| Formula | System | Method | Remark | Result |
|---|---|---|---|---|
| hydroxylated (-111) surface of monoclinic HfO<sub>2</sub> (2.3 terminal OH/nm², 2.3 bridging OH/nm², 2.3 H<sub>2</sub>O/nm²) | surface O atom (bonded to H and Hf, and to Zr of the adsorbate; accepting an H bond from O, donating an H bond to O; 0.2 Å below the adsorbate-free surface's top heavy atom) beside reacted Zr(NMe2)4 (turned into C8H26N4Zr (with H2 from the slab, on O)), adsorption density 0.76 nm⁻² | r2SCAN ΔSCF on r2SCAN+rVV10 geometries | its lab check passed, but had no case like this; other products may be lower | O 1s core-level binding energy (CLBE, from the surface's pre-adsorption vacuum level, aligned to one measured peak) 536.34 eV; O 1s relative binding energy (substrate line set to zero) 1.61 eV; initial-state contribution to the O 1s core-level shift relative to the substrate peak 1.21 eV; O 1s XPS shift due to final-state effects, measured from the substrate's own peak 0.40 eV |
| α-cristobalite SiO<sub>2</sub>(101) bearing 4.9 Si-H bonds per nm² | O atom (in C5H9O2; bonded to H and C; donating an H bond to O) of reacted acetylacetone (enol) (turned into C5H9O2 (with H from the slab, on Si)), adsorption density 0.61 nm⁻² | PBEsol ΔSCF on r2SCAN+rVV10 geometries | its lab check passed, but had no case like this; other products may be lower | O 1s core-level binding energy (CLBE, from the surface's pre-adsorption vacuum level, aligned to one measured peak) 538.06 eV; O 1s relative binding energy (substrate line set to zero) 0.35 eV |